Q: What does r²SCAN+rVV10 give for Ba2CaAs2 (space group P21/c)?
A: The formation energy is -1.38 eV/atom.